Calculated properties

an optimally tuned hybrid (PBE-based) gives CuIn3Se5 (P1, no. 1) a tuned short-range exact-exchange mixing parameter of 29.6 % and a quadratic spread of the Wannier function used to tune the functional of 2.64 Å².

an optimally tuned hybrid (PBE-based) predicts that Cs2MgHgCdTe4 (I222, no. 23) has a tuned short-range exact-exchange mixing parameter of 34.7 % and a quadratic spread of the Wannier function used to tune the functional of 3.28 Å².

an optimally tuned hybrid (PBE-based) predicts that Pb3GeS4 (Pm, no. 6) has a tuned short-range exact-exchange mixing parameter of 21.4 % and a quadratic spread of the Wannier function used to tune the functional of 4.21 Å².

an optimally tuned hybrid (PBE-based) gives YScB2N4 (R-3m, no. 166) a tuned short-range exact-exchange mixing parameter of 26.2 % and a quadratic spread of the Wannier function used to tune the functional of 1.60 Å².

an optimally tuned hybrid (PBE-based) predicts that 2H-WSe2 (P63/mmc) has a tuned short-range exact-exchange mixing parameter of 6.8 % and a quadratic spread of the Wannier function used to tune the functional of 4.38 Å².

an optimally tuned hybrid (PBE-based) predicts that Y2Ti3O9 (P2_12_12_1, no. 19) has a tuned short-range exact-exchange mixing parameter of 21.3 % and a quadratic spread of the Wannier function used to tune the functional of 1.12 Å².

an optimally tuned hybrid (PBE-based) predicts that GeRuSe (Pmn2_1, no. 31) has a tuned short-range exact-exchange mixing parameter of 4.3 % and a quadratic spread of the Wannier function used to tune the functional of 2.51 Å².

an optimally tuned hybrid (PBE-based) gives SnP2O7 (P63/m) a tuned short-range exact-exchange mixing parameter of 35.3 % and a quadratic spread of the Wannier function used to tune the functional of 0.84 Å².

an optimally tuned hybrid (PBE-based) gives SrHg3B4O10 (P1, no. 1) a tuned short-range exact-exchange mixing parameter of 28.9 % and a quadratic spread of the Wannier function used to tune the functional of 1.22 Å².

an optimally tuned hybrid (PBE-based) gives (Se2S2)(SO3F)2 (P-1, no. 2) a tuned short-range exact-exchange mixing parameter of 38.8 % and a quadratic spread of the Wannier function used to tune the functional of 0.82 Å².

an optimally tuned hybrid (PBE-based) gives Ga3AlN4 (Pmn2_1, no. 31) a tuned short-range exact-exchange mixing parameter of 24.0 % and a quadratic spread of the Wannier function used to tune the functional of 1.74 Å².

an optimally tuned hybrid (PBE-based) gives Sb4TeS5 (Pmn2_1, no. 31) a tuned short-range exact-exchange mixing parameter of 21.3 % and a quadratic spread of the Wannier function used to tune the functional of 2.64 Å².

an optimally tuned hybrid (PBE-based) predicts that InAl2F7 (Pmc2_1, no. 26) has a tuned short-range exact-exchange mixing parameter of 49.7 % and a quadratic spread of the Wannier function used to tune the functional of 4.77 Å².

an optimally tuned hybrid (PBE-based) gives Cd2PI (I-42d) a tuned short-range exact-exchange mixing parameter of 25.6 % and a quadratic spread of the Wannier function used to tune the functional of 3.68 Å².

an optimally tuned hybrid (PBE-based) gives CsIn5(TeO3)4Br8 (P1, no. 1) a tuned short-range exact-exchange mixing parameter of 44.7 % and a quadratic spread of the Wannier function used to tune the functional of 1.72 Å².

an optimally tuned hybrid (PBE-based) gives Ba4Al6O13 (C2, no. 5) a tuned short-range exact-exchange mixing parameter of 29.4 % and a quadratic spread of the Wannier function used to tune the functional of 1.30 Å².